r2SCAN+rVV10 gives the (010) surface of Ag2SnTe2Se [Cmc21] (remark: perhaps lowered by a distortion) a surface energy of 0.3 J/m². r2SCAN+U predicts that the (110) surface of Ba2NiWO6 [Fm-3m] has a surface energy of 1.1 J/m². r2SCAN+rVV10 gives the (102) tetragonal SnMg2GeP4 surface [I-4] a surface energy of 0.9 J/m². r2SCAN+rVV10 predicts that a (101)-oriented surface of tetragonal BaZnBiAs (barium zinc bismuth arsenide) [I4/mmm] has a surface energy of 0.6 J/m².